- interstitial oxygen in a stack of amorphous HfO2 sandwiched between TaN(001) electrodes with 4.8 more O atoms per nm², interface 1, 2.2 Å from the electrode's surface plane, 8.0×10¹³ /cm²: HSE06 (remark: one site in one model; not checked against measurements) E_form (E_F = electrode Fermi level, μ referenced to molecular O2) -3.20 eV
- gas-phase reaction Ru(cymene)(chd) → Ru(cymene) + chd, chd: 1,3-cyclohexadiene, cymene: p-cymene: a collision-limit estimate on r²SCAN-D4//PBE0-D3(BJ) with Lindemann falloff (remark: not checked against measurements; the products need a change of spin) log10 of the upper limit to the rate constant in s⁻¹ at 300 °C in 100 Pa of N2 -12.0
- alpha-As2Te3 [C2/m], interstitial Si: DD-RSH-CAM nearest-neighbour Si–As distance, charge state +2 2.40 Å
- MoP (molybdenum phosphide) [P-6m2], Ru diffusion by exchange with a vacancy, replacing molybdenum, with a molybdenum-site vacancy as its partner: optB86b-vdW on r²SCAN geometries (remark: the same calculation in r2SCAN missed its lab check; a structure wasn't relaxed in its final electronic state; a saddle isn't fully relaxed) extrinsic diffusion activation energy (fixed vacancy concentration) 3.73 eV
- SiO2 with an amorphous structure, one NH3 molecule: transition-state theory on rev-vdW-DF2 on r²SCAN+rVV10 geometries (remark: not checked against measurements; a learned potential made the glass; uncertain by an order of magnitude or more; a real film may be far more permeable; in some cells a lower path may be missing) log10 P (P in mol m⁻¹ s⁻¹ Pa⁻¹, dilute gas, 200 °C, median of 5 cells) -18.6, log10 P (P in mol m⁻¹ s⁻¹ Pa⁻¹, dilute gas, 400 °C, median of 5 cells) -17.6, log10 P (P in mol m⁻¹ s⁻¹ Pa⁻¹, dilute gas, 900 °C, median of 5 cells) -16.6
- NH3/RuSi(110) (CsCl-type, Ru/Si-terminated): r²SCAN+rVV10//rev-vdW-DF2 (remark: the same calculation in rev-vdW-DF2 missed its lab check on binding energies) harmonic-oscillator adsorption free energy at 10 Pa, 200 °C 0.03 eV, harmonic-oscillator adsorption free energy at 10 Pa, 300 °C 0.25 eV, harmonic-oscillator adsorption free energy at 10 Pa, 400 °C 0.46 eV
- bare MgO(100), reaction Mg* + ZrCl4(g) → [1 Zr in Mg's place, with 2 Cl adsorbed]* + MgCl2(g) at a top Mg atom (originally bonded to 5 O), 1.41 nm² cell: r²SCAN+rVV10 (remark: not checked against measurements) calculated reaction energy of the conversion reaction -1.10 eV
- SnO2 (P42/mnm) with Cl on 3.12% of the O sites (1.7×10²¹ cm⁻³), periodic array of neutral dopants, at the undoped r2SCAN lattice, a competing form, site symmetry m: r2SCAN (remark: not checked against measurements) energy relative to the preferred form with site symmetry mm2 0.00 eV, mean Cl nearest-neighbour bond length 2.392 Å, min. NN distance of Cl 2.361 Å, d_max(Cl–NN) 2.407 Å, off-site displacement of the chlorine atom 0.20 Å
- H interstitial in amorphous In2O3, charge -1, hydroxyl O bonded to In at 2.15 and 2.17 Å, next O at 2.0 Å from H: r2SCAN (remark: a learned potential made the glass; this method's wavenumbers just missed their lab check) harmonic wavenumber of the O–H stretching mode 3580 cm⁻¹, O–H bond length 0.974 Å, QTAIM charge of H 0.60 e
- amorphous In-Ga-Zn-O (In:Ga:Zn = 4:2:3), Ga atom (bonded to 4 O at 1.83 to 1.88 Å), defect-free quenched configuration #2: r2SCAN (remark: such values missed their lab check; a learned potential made the glass) C_Q(⁷¹Ga) 6.3 MHz, quadrupole asymmetry parameter η 0.59
- H-saturated Si(111) (one H bonded to each top Si atom) after 1.7 HF per nm² have been adsorbed, 1.15 nm² surface cell: HSE06//r²SCAN+rVV10 (remark: a rebuilt layer, which a real surface needn't reach; r2SCAN+rVV10 missed its lab check on level shifts) surface-modification-induced change in vacuum level relative to the electrostatic potential at the slab center 0.29 eV
- HfO2 (hafnium oxide) [Pca21], nearest-neighbor V_{Hf}–V_{O} pair, charge -3, spin 1/2, on the O site with 3 Hf at a mean 2.10 Å, about C1 symmetry, nucleus: Hf with 7 O at 2.04 to 2.27 Å, 3.52 Å from the atom with the most spin: DD-PBE0 on HSE06 geometries (remark: hardly checked against measurements for such a metal; the electron may be partly the host's own; the orbital term is left out, and may be large; the isotropic part lacks core polarization) ¹⁷⁷Hf Fermi contact hyperfine interaction 28.7 MHz, ¹⁷⁷Hf dipolar HFC A_dip (A∥ = A_iso + 2A_dip) 0.70 MHz
- AlH3Cl(ads) → AlH3(ads) + Cl(ads) on RhAl(110) with mixed Al/Rh termination: RPBE//rev-vdW-DF2 E_a from the adsorbed reactant 0.62 eV
- the reaction Rh(EtCp)* → Rh(cyclo[C(CHCH3)CHCHCHCH])* + H* on Rh(111) precovered with 3.0 I per nm², 1.01 nm² cell: r²SCAN+rVV10//rev-vdW-DF2 (remark: this method puts whole depositions too far uphill; the slab's lower magnetic state isn't used) Δ_rE for separately adsorbed species -0.29 eV
- amorphous InGaZnO4 of low density (5.53 g/cm³), O atom (neighbours Ga at 1.86 Å (which has 4 O), Zn at 1.94 Å (4 O), In at 2.32 Å (6 O), In at 2.40 Å (6 O)), defect-free, quenched sample 4: HSE06 ΔSCF on r²SCAN geometries (remark: not checked against measurements; a learned potential made the glass) O 1s BE shift vs. mean O BE of the defect-free film -0.03 eV
- process LiF(g) + e⁻ → Li(g) + F⁺(g) + 2e⁻: CCSD(T)//ωB97X-D3(BJ) (remark: not checked against measurements) thermodynamic threshold energy at 0 K 23.23 eV